Computed values

PBE0-D3(BJ) on r2SCAN+rVV10 geometries run on porous OSG low-k dielectric (SiCOH) with Si:CH3 = 3:2 (represented by Si27C18O45H54), one Kr atom, at the migration bottleneck of one glass model, centred 2.69 Å from the nearest atom before gas insertion, tightest contact 2.78 Å from guest Kr to host H (remark: not checked against measurements; the glass is a bond-switching model) finished: barrier to permeation (highest point of the easiest path through the glass, relative to the free gas) = -0.13 eV, barrier to diffusion (highest point of the easiest path through the glass, relative to the lowest site) = 0.12 eV
r2SCAN+rVV10 run on low-density amorphous form of SiO2, one CO2 molecule, at the bottleneck of one simulation cell, in a ring of 12 Si and 12 O, centered 2.91 Å from the nearest atom of the unperturbed glass, shortest O–O contact 2.93 Å (remark: not checked against measurements; the glass is a bond-switching model; one of the path's saddles is unconfirmed, so the barrier may be too low; the top is approximate, as no saddle converged) finished: barrier to permeation (highest point of the easiest path through the glass, relative to the free gas) = -0.32 eV, barrier to diffusion (highest point of the easiest path through the glass, relative to the lowest site) = 0.12 eV, zero-point correction to the barrier to permeation = 0.02 eV
r2SCAN on r2SCAN+rVV10 geometries run on borophosphosilicate glass with three B and two P to 14 Si (modelled as Si28B6P4O75), one N2 molecule (remark: not checked against measurements; the glass is a bond-switching model) finished: barrier to permeation (highest point of the easiest path through the glass, relative to the free gas, median over 5 cells) = 1.19 eV, barrier to diffusion (highest point of the easiest path through the glass, relative to the lowest site, median over 5 cells) = 1.19 eV
rev-vdW-DF2 on r2SCAN+rVV10 geometries run on a-SiOC (9 at.% C, H-free, Si42C10O64 supercell), one NO molecule, at the bottleneck of one simulation cell, in a ring of 7 Si and 7 O, centered 2.29 Å from the nearest atom of the unperturbed glass, shortest O–O contact 2.50 Å (remark: not checked against measurements; the glass is a bond-switching model; the search can miss sites where the gas takes an electron or reacts; the barrier is only a lower bound for its path) finished: barrier to permeation (highest point of the easiest path through the glass, relative to the free gas) = 0.55 eV, barrier to diffusion (highest point of the easiest path through the glass, relative to the lowest site) = 0.91 eV
r2SCAN on r2SCAN+rVV10 geometries run on a-ZrO2, one Ne atom, bottleneck geometry for a single cell: centre to nearest atom of the empty glass 0.75 Å, ring composition 4 Zr and 4 O, shortest guest–glass separation Ne···O 2.28 Å (remark: not checked against measurements; a learned potential made the glass; bonds of the glass change) finished: barrier to permeation (highest point of the easiest path through the glass, relative to the free gas) = 2.95 eV, barrier to diffusion (highest point of the easiest path through the glass, relative to the lowest site) = 2.48 eV
rev-vdW-DF2 on r2SCAN+rVV10 geometries run on amorphous organosilicate dielectric (SiCOH) with a CH2 bridge fraction of 0.25 (model composition Si32C16O48H32), one triplet O2 molecule, at one cell's bottleneck, in a ring of 8 Si, 2 C and 6 O atoms, centred 1.67 Å from the nearest atom of the undisturbed glass, closest contact O to H 2.32 Å (remark: not checked against measurements; the glass is a bond-switching model; the search can miss sites where the gas takes an electron or reacts) finished: barrier to permeation (highest point of the easiest path through the glass, relative to the free gas) = 0.55 eV, barrier to diffusion (highest point of the easiest path through the glass, relative to the lowest site) = 0.81 eV
rev-vdW-DF2 on r2SCAN+rVV10 geometries run on organosilicate glass (SiCOH) with one methyl group to three Si (modelled as Si30C10O55H30), one N2 molecule, at one cell's bottleneck, centred 2.17 Å from the nearest atom of the undisturbed glass, closest contact N to H 2.44 Å (remark: not checked against measurements; the glass is a bond-switching model; what the saddle joins is unconfirmed; the barrier is only a lower bound for its path) finished: barrier to permeation (highest point of the easiest path through the glass, relative to the free gas) = 0.49 eV, barrier to diffusion (highest point of the easiest path through the glass, relative to the lowest site) = 0.77 eV
r2SCAN+rVV10 run on a-HfSiO4, one triplet O2 molecule, bottleneck in one amorphous cell, ringed by 3 Hf, 4 Si and 7 O atoms, centred 1.56 Å from the closest atom of the unperturbed matrix, shortest contact d(O–O) = 2.44 Å (remark: not checked against measurements; a learned potential made the glass; the search can miss sites where the gas takes an electron or reacts) finished: barrier to permeation (highest point of the easiest path through the glass, relative to the free gas) = 1.40 eV, barrier to diffusion (highest point of the easiest path through the glass, relative to the lowest site) = 1.76 eV, zero-point correction to the barrier to permeation = 0.04 eV
r2SCAN+rVV10 run on hydrogenated amorphous silicon carbide (a-SiC:H, 42 at.% H, Si40C44H60 cell), one H2O molecule, passing through one cell's bottleneck ring (9 Si, 9 C), centered 1.56 Å from the nearest glass atom before insertion, nearest contact H···H = 1.46 Å (remark: not checked against measurements; the glass is a bond-switching model; a lower path may be missing) finished: barrier to permeation (highest point of the easiest path through the glass, relative to the free gas) = 1.05 eV, barrier to diffusion (highest point of the easiest path through the glass, relative to the lowest site) = 1.57 eV, zero-point correction to the barrier to permeation = 0.10 eV
rev-vdW-DF2 on r2SCAN+rVV10 geometries run on a-Al3O3N, one H2 molecule, in the ring of 4 Al, 1 N and 3 O forming one cell's limiting constriction, whose centre lies 0.94 Å from the nearest atom of the undistorted network, shortest contact 1.60 Å for H···O (remark: not checked against measurements; a learned potential made the glass; bonds of the glass change; for the intact gas, which may also react with the glass) finished: barrier to permeation (highest point of the easiest path through the glass, relative to the free gas) = 2.48 eV, barrier to diffusion (highest point of the easiest path through the glass, relative to the lowest site) = 2.04 eV
rev-vdW-DF2 on r2SCAN+rVV10 geometries run on a-Zr2Al2O7, one He atom, in the ring of 1 Al, 3 Zr and 4 O forming one cell's limiting constriction, whose centre lies 1.63 Å from the nearest atom of the undistorted network, shortest contact 1.90 Å for He···O (remark: not checked against measurements; a learned potential made the glass) finished: barrier to permeation (highest point of the easiest path through the glass, relative to the free gas) = 2.00 eV, barrier to diffusion (highest point of the easiest path through the glass, relative to the lowest site) = 1.42 eV
r2SCAN on r2SCAN+rVV10 geometries run on a-Si2N2O, one H2O molecule, in the ring of 7 Si, 5 N and 2 O forming one cell's limiting constriction, whose centre lies 1.89 Å from the nearest atom of the undistorted network, shortest contact 1.29 Å for H···O (remark: not checked against measurements; a learned potential made the glass; for the intact gas, which may also react with the glass) finished: barrier to permeation (highest point of the easiest path through the glass, relative to the free gas) = 3.03 eV, barrier to diffusion (highest point of the easiest path through the glass, relative to the lowest site) = 3.53 eV
rev-vdW-DF2 on r2SCAN+rVV10 geometries run on fluorine-doped silicate glass (SiOF) with 7 at% F (Si36F8O68 supercell), one Kr atom, at the migration bottleneck of one glass model, centred 2.34 Å from the nearest atom before gas insertion, tightest contact 2.87 Å from guest Kr to host F (remark: not checked against measurements; the glass is a bond-switching model) finished: barrier to permeation (highest point of the easiest path through the glass, relative to the free gas) = 0.64 eV, barrier to diffusion (highest point of the easiest path through the glass, relative to the lowest site) = 0.91 eV
PBE0-D3(BJ) on r2SCAN+rVV10 geometries run on a-Al2SiO5, one H2 molecule, in the ring of 5 Al, 1 Si and 6 O forming one cell's limiting constriction, whose centre lies 1.75 Å from the nearest atom of the undistorted network, shortest contact 1.90 Å for H···O (remark: not checked against measurements; a learned potential made the glass) finished: barrier to permeation (highest point of the easiest path through the glass, relative to the free gas) = 1.28 eV
rev-vdW-DF2 on r2SCAN+rVV10 geometries run on a-C:H with 36 at.% H (modeled as C96H54), one He atom, at the migration bottleneck of one glass model, centred 1.68 Å from the nearest atom before gas insertion, tightest contact 1.77 Å from guest He to host H (remark: not checked against measurements; the glass is a bond-switching model) finished: barrier to permeation (highest point of the easiest path through the glass, relative to the free gas) = 0.51 eV, barrier to diffusion (highest point of the easiest path through the glass, relative to the lowest site) = 0.54 eV
r2SCAN on r2SCAN+rVV10 geometries run on a-Si4O5N2, one CO molecule, bottleneck in one amorphous cell, ringed by 6 Si, 3 N and 3 O atoms, centred 2.05 Å from the closest atom of the unperturbed matrix, shortest contact d(O–O) = 2.47 Å (remark: not checked against measurements; a learned potential made the glass; for the intact gas, which may also react with the glass) finished: barrier to permeation (highest point of the easiest path through the glass, relative to the free gas) = 1.55 eV, barrier to diffusion (highest point of the easiest path through the glass, relative to the lowest site) = 1.62 eV
PBE0-D3(BJ) on r2SCAN+rVV10 geometries run on a-HfO2, one H2 molecule, at the migration bottleneck of one glass model, centred 1.46 Å from the nearest atom before gas insertion, tightest contact 1.70 Å from guest H to host O (remark: not checked against measurements; a learned potential made the glass; bonds of the glass change; for the intact gas, which may also react with the glass; the gas reacts beyond the saddle; a lower path may be missing) finished: barrier to permeation (highest point of the easiest path through the glass, relative to the free gas) = 2.34 eV, barrier to diffusion (highest point of the easiest path through the glass, relative to the lowest site) = 1.98 eV
rev-vdW-DF2 on r2SCAN+rVV10 geometries run on hydrogenated amorphous silicon carbonitride (SiCN:H) with 39% H (modelled as Si36N22C28H54), one HCl molecule (remark: not checked against measurements; the glass is a bond-switching model; for the intact gas, which may also react with the glass; in some cells what the saddle joins is unconfirmed, or the top is approximate, as no saddle converged, or the gas reacts beyond the saddle, or one of the path's saddles is unconfirmed, so the barrier may be too low) finished: barrier to permeation (highest point of the easiest path through the glass, relative to the free gas, median over 5 cells) = 0.74 eV, barrier to diffusion (highest point of the easiest path through the glass, relative to the lowest site, median over 5 cells) = 1.08 eV
rev-vdW-DF2 on r2SCAN+rVV10 geometries run on a-AlN, one He atom, bottleneck geometry for a single cell: centre to nearest atom of the empty glass 1.12 Å, ring composition 5 Al and 5 N, shortest guest–glass separation He···N 2.02 Å (remark: not checked against measurements; a learned potential made the glass; bonds of the glass change) finished: barrier to permeation (highest point of the easiest path through the glass, relative to the free gas) = 2.66 eV, barrier to diffusion (highest point of the easiest path through the glass, relative to the lowest site) = 2.28 eV
r2SCAN+rVV10 run on amorphous SiOCN with 11% H (modelled as Si40O40N18C10H14), one NO molecule, at one cell's bottleneck, in a ring of 10 Si, 2 C, 2 N and 6 O atoms, centred 2.16 Å from the nearest atom of the undisturbed glass, closest contact N to O 2.30 Å (remark: not checked against measurements; the glass is a bond-switching model; the search can miss sites where the gas takes an electron or reacts) finished: barrier to permeation (highest point of the easiest path through the glass, relative to the free gas) = 0.38 eV, barrier to diffusion (highest point of the easiest path through the glass, relative to the lowest site) = 0.76 eV, zero-point correction to the barrier to permeation = 0.05 eV
rev-vdW-DF2 on r2SCAN+rVV10 geometries run on threefold-coordinated (sp²) amorphous BN, one Ar atom, bottleneck geometry for a single cell: centre to nearest atom of the empty glass 2.13 Å, ring composition 9 B and 9 N, shortest guest–glass separation Ar···N 2.53 Å (remark: not checked against measurements; the glass is a bond-switching model; bonds of the glass change) finished: barrier to permeation (highest point of the easiest path through the glass, relative to the free gas) = 1.52 eV
r2SCAN+rVV10 run on Si44N62H26 model of a-SiN:H with 20% hydrogen content, one HF molecule (remark: not checked against measurements; the glass is a bond-switching model; for the intact gas, which may also react with the glass; may be too low, as a cell with no path isn't counted; in some cells one of the path's saddles is unconfirmed, so the barrier may be too low) finished: barrier to permeation (highest point of the easiest path through the glass, relative to the free gas, median over 3 cells) = 0.19 eV, barrier to permeation with zero-point energy (highest point of the easiest path through the glass, relative to the free gas, median over 3 cells) = 0.24 eV, barrier to diffusion (highest point of the easiest path through the glass, relative to the lowest site, median over 3 cells) = 0.98 eV, barrier to diffusion with zero-point energy (highest point of the easiest path through the glass, relative to the lowest site, median over 3 cells) = 0.96 eV
r2SCAN+rVV10 run on a-TiO2, one He atom (remark: not checked against measurements; a learned potential made the glass; in some cells what the saddle joins is unconfirmed, or the barrier is only a lower bound for its path) finished: barrier to permeation (highest point of the easiest path through the glass, relative to the free gas, median over 5 cells) = 1.27 eV, barrier to permeation with zero-point energy (highest point of the easiest path through the glass, relative to the free gas, median over 5 cells) = 1.34 eV, barrier to diffusion (highest point of the easiest path through the glass, relative to the lowest site, median over 5 cells) = 1.13 eV, barrier to diffusion with zero-point energy (highest point of the easiest path through the glass, relative to the lowest site, median over 5 cells) = 1.17 eV
r2SCAN+rVV10 run on hydrogenated a-SiCN containing 21 atom % H (Si46N32C26H28 supercell), one CO2 molecule (remark: not checked against measurements; the glass is a bond-switching model; for the intact gas, which may also react with the glass; may be too low, as a cell with no path isn't counted; in some cells the gas reacts beyond the saddle) finished: barrier to permeation (highest point of the easiest path through the glass, relative to the free gas, median over 2 cells) = 1.25 eV, barrier to permeation with zero-point energy (highest point of the easiest path through the glass, relative to the free gas, median over 2 cells) = 1.29 eV, barrier to diffusion (highest point of the easiest path through the glass, relative to the lowest site, median over 2 cells) = 1.26 eV, barrier to diffusion with zero-point energy (highest point of the easiest path through the glass, relative to the lowest site, median over 2 cells) = 1.26 eV
rev-vdW-DF2 on r2SCAN+rVV10 geometries run on P-doped silica glass (PSG, atomic P/Si = 1/8, Si32P4O74 supercell), one H2O molecule, in the ring of 6 Si, 1 P and 7 O forming one cell's limiting constriction, whose centre lies 2.32 Å from the nearest atom of the undistorted network, shortest contact 2.05 Å for H···O (remark: not checked against measurements; the glass is a bond-switching model; one of the path's saddles is unconfirmed, so the barrier may be too low) finished: barrier to permeation (highest point of the easiest path through the glass, relative to the free gas) = 0.12 eV, barrier to diffusion (highest point of the easiest path through the glass, relative to the lowest site) = 0.55 eV
r2SCAN on r2SCAN+rVV10 geometries run on a-Nb2O5, one Ar atom, bottleneck geometry for a single cell: centre to nearest atom of the empty glass 1.91 Å, ring composition 5 Nb and 5 O, shortest guest–glass separation Ar···O 2.48 Å (remark: not checked against measurements; a learned potential made the glass; bonds of the glass change) finished: barrier to permeation (highest point of the easiest path through the glass, relative to the free gas) = 3.15 eV, barrier to diffusion (highest point of the easiest path through the glass, relative to the lowest site) = 2.80 eV
rev-vdW-DF2 on r2SCAN+rVV10 geometries run on a-ZrSiO4, one He atom, in the ring of 5 Zr, 4 Si and 9 O forming one cell's limiting constriction, whose centre lies 2.05 Å from the nearest atom of the undistorted network, shortest contact 2.22 Å for He···O (remark: the same calculation in r2SCAN+rVV10 missed its lab check on average over such films; a learned potential made the glass) finished: barrier to permeation (highest point of the easiest path through the glass, relative to the free gas) = 0.54 eV, barrier to diffusion (highest point of the easiest path through the glass, relative to the lowest site) = 0.49 eV
r2SCAN on r2SCAN+rVV10 geometries run on a-Si:H (10% H, H12Si108 cell), one CO2 molecule, bottleneck of one simulation box, all-Si ring of size 16, nearest atom of the unperturbed glass 1.52 Å from the center, minimum guest–host separation r(C···H) = 1.97 Å (remark: not checked against measurements; a learned potential made the glass; for the intact gas, which may also react with the glass) finished: barrier to permeation (highest point of the easiest path through the glass, relative to the free gas) = 1.79 eV, barrier to diffusion (highest point of the easiest path through the glass, relative to the lowest site) = 1.36 eV
r2SCAN+rVV10 run on amorphous SiBCN with 8% H (modelled as Si28B24N54C8H10), one NH3 molecule, at one cell's bottleneck, in a ring of 6 Si, 3 B, 2 C and 7 N atoms, centred 1.44 Å from the nearest atom of the undisturbed glass, closest contact N to H 1.99 Å (remark: not checked against measurements; the glass is a bond-switching model; for the intact gas, which may also react with the glass) finished: barrier to permeation (highest point of the easiest path through the glass, relative to the free gas) = 0.60 eV, zero-point correction to the barrier to permeation = 0.11 eV
PBE0-D3(BJ) on r2SCAN+rVV10 geometries run on Si22C22O33H66 supercell representing low-k OSG (SiCOH) with one terminal methyl per Si, one NH3 molecule (remark: not checked against measurements; the glass is a bond-switching model; in some cells what the saddle joins is unconfirmed, or the barrier is only a lower bound for its path, or a lower path may be missing, or one of the path's saddles is unconfirmed, so the barrier may be too low, or the top is approximate, as no saddle converged, or the gas only turns or shifts at the saddle) finished: barrier to permeation (highest point of the easiest path through the glass, relative to the free gas, median over 5 cells) = 0.00 eV, barrier to diffusion (highest point of the easiest path through the glass, relative to the lowest site, median over 5 cells) = 0.38 eV
rev-vdW-DF2 on r2SCAN+rVV10 geometries run on amorphous GeS2, one H2 molecule, at one cell's bottleneck, in a ring of 9 Ge and 9 S atoms, centred 2.64 Å from the nearest atom of the undisturbed glass, closest contact H to S 2.81 Å (remark: not checked against measurements; a learned potential made the glass; one of the path's saddles is unconfirmed, so the barrier may be too low) finished: barrier to permeation (highest point of the easiest path through the glass, relative to the free gas) = 0.12 eV, barrier to diffusion (highest point of the easiest path through the glass, relative to the lowest site) = 0.24 eV